{"formula": "GaAl2B2As5", "sg": "R3m, #160", "xc": "mTASK", "directionally averaged hole effective mass (harmonic mean) [m_e]": 0.239}
{"formula": "In3AlP3Sb", "sg": "R3m, #160", "xc": "r2SCAN+D3(BJ)", "directionally averaged hole effective mass (harmonic mean) [m_e]": 0.196}
{"formula": "LiInO2", "sg": "I-42d, #122", "xc": "r2SCAN+D3(BJ)", "directionally averaged hole effective mass (harmonic mean) [m_e]": 0.916}
{"formula": "SrPbTi2O6", "sg": "Pmm2, #25", "xc": "DFT (LDA)", "remark": "doubtful", "directionally averaged hole effective mass (harmonic mean) [m_e]": 1.427}
{"formula": "Mg3Zn3GeO8", "sg": "C2/m, #12", "xc": "r2SCAN+D3(BJ)-ATM", "remark": "doubtful", "directionally averaged hole effective mass (harmonic mean) [m_e]": 0.854}
{"formula": "Al4As3Sb", "sg": "R3m, #160", "xc": "mBJ", "directionally averaged hole effective mass (harmonic mean) [m_e]": 0.312}
{"formula": "LiTiRhGe", "sg": "F-43m, #216", "xc": "DFT-HSE06", "remark": "doubtful", "directionally averaged hole effective mass (harmonic mean) [m_e]": 0.801}
{"formula": "Zn2SiGePAs3", "sg": "P1, #1", "xc": "DFT-PBEsol", "directionally averaged hole effective mass (harmonic mean) [m_e]": 0.162, "isotropic shear modulus μ (Hill approximation) [GPa]": 44.68, "E_Hill [GPa]": 111.9, "highest zone-center phonon frequency of the computed cell [1/cm]": 440.4, "alloy formation enthalpy from the C2 parent compounds Zn2Si2PAs3 and Zn2Ge2PAs3 [meV atom⁻¹]": 0.167, "Poisson's ratio from the Hill-averaged bulk and shear moduli": 0.253}
{"formula": "Hg2MoWO8", "sg": "C2, #5", "xc": "DFT-r2SCAN", "directionally averaged hole effective mass (harmonic mean) [m_e]": 2.742, "highest zone-center phonon frequency of the computed cell [1/cm]": 935.4, "alloy formation enthalpy from the C2/c parent compounds HgWO4 and HgMoO4 [meV atom⁻¹]": -0.469}
{"formula": "SbScO3", "sg": "R3m, #160", "xc": "vdW-DF-cx", "directionally averaged hole effective mass (harmonic mean) [m_e]": 1.671, "highest zone-center phonon frequency of the computed cell [1/cm]": 718.1}
{"formula": "HfAuIn", "sg": "F-43m", "xc": "optB86b-vdW", "directionally averaged hole effective mass (harmonic mean) [m_e]": 0.731}
{"formula": "CaIn2O4", "sg": "Fd-3m, #227", "xc": "MS0", "remark": "doubtful", "directionally averaged hole effective mass (harmonic mean) [m_e]": 1.805}
{"formula": "Sc2BiSbSe4Te2", "sg": "Cm", "xc": "rVV10", "directionally averaged hole effective mass (harmonic mean) [m_e]": 0.322}
{"formula": "Cu2CdO4", "sg": "I41/amd, #141", "xc": "DFT-r2SCAN", "remark": "doubtful", "directionally averaged hole effective mass (harmonic mean) [m_e]": 1.813}
{"formula": "ScSbV2O8", "sg": "P2, #3", "xc": "DFT-r2SCAN", "remark": "doubtful", "directionally averaged hole effective mass (harmonic mean) [m_e]": 1.797}
{"formula": "TaV3O10", "sg": "P1", "xc": "BEEF-vdW", "directionally averaged hole effective mass (harmonic mean) [m_e]": 4.566, "alloy formation enthalpy from the C2/c parent compounds Ta2O5 and V2O5 [meV atom⁻¹]": 3.533}
{"formula": "Ba2MgS2I2", "sg": "I4/mmm, #139", "xc": "DFT-PBEsol", "directionally averaged hole effective mass (harmonic mean) [m_e]": 0.861, "isotropic shear modulus μ (Hill approximation) [GPa]": 19.98, "E_Hill [GPa]": 50.58, "C11 [GPa]": 73.80, "C12 [GPa]": 28.03}
{"formula": "Ca4PoTe3", "sg": "Pm-3m, #221", "xc": "DFT-PBEsol", "directionally averaged hole effective mass (harmonic mean) [m_e]": 0.277, "isotropic shear modulus μ (Hill approximation) [GPa]": 24.52, "E_Hill [GPa]": 60.92, "highest zone-center phonon frequency of the computed cell [1/cm]": 175.6, "alloy formation enthalpy from the Fm-3m parent compounds CaPo and CaTe [meV atom⁻¹]": 4.487, "Poisson's ratio from the Hill-averaged bulk and shear moduli": 0.242}
{"formula": "RbKAuSb", "sg": "P21/m", "xc": "BEEF-vdW", "remark": "doubtful", "directionally averaged hole effective mass (harmonic mean) [m_e]": 1.674}
{"formula": "In2ZrCl6", "sg": "P-3m1, #164", "xc": "r2SCAN+rVV10", "directionally averaged hole effective mass (harmonic mean) [m_e]": 0.890}
{"formula": "AuPO4", "sg": "I-4, #82", "xc": "HLE16", "remark": "doubtful", "directionally averaged hole effective mass (harmonic mean) [m_e]": 3.416}
{"formula": "Lu5YO9", "sg": "P31m, #157", "xc": "DFT-PBEsol", "directionally averaged hole effective mass (harmonic mean) [m_e]": 0.863, "isotropic shear modulus μ (Hill approximation) [GPa]": 48.68, "E_Hill [GPa]": 132.7, "C11 [GPa]": 270.5, "C12 [GPa]": 156.8}
{"formula": "Zn6SnO8", "sg": "Fm-3m", "xc": "DFT-r2SCAN", "directionally averaged hole effective mass (harmonic mean) [m_e]": 0.832}
{"formula": "CdHe2TiF6", "sg": "Fm-3m, #225", "xc": "DFT-PBEsol", "remark": "doubtful", "directionally averaged hole effective mass (harmonic mean) [m_e]": 1.104}